Computed values

Compound	Symmetry	Functional	Remark	Net moment [μB per atom]
UNiBe	Pnma	DFT-r2SCAN	-	0.00
TaRhSn	No. 189	DFT-r2SCAN	-	0.00
NaCo₂S₂	I4/mmm, No. 139	DFT-r2SCAN	-	0.00
GdMnAu$_{2}$	No. 225	DFT-r2SCAN	-	0.69
Tb3Mg11Ru2	P-3m1	DFT-r2SCAN	4f moments left out; the magnetic order is undecided	0.03
Cr$_{2}$Pt$_{5}$Al	No. 65	DFT-PBE	-	0.88
Li$_{4}$P$_{4}$O$_{8}$N$_{4}$H$_{4}$·4H$_{2}$O	No. 2	DFT-r2SCAN	-	0.00
MgPdAl$_{2}$	No. 225	DFT-r2SCAN	-	0.00
Mn$_{2}$OICl	No. 107	DFT-r2SCAN	-	0.00
Cs$_{2}$SiTe$_{3}$O$_{12}$	No. 166	DFT-r2SCAN	-	0.00
rubidium tetrafluoroborate (RbBF$_{4}$)	No. 215	DFT-PBE	-	0.00
ZnNi2WO6	R3	r2SCAN+U	-	0.00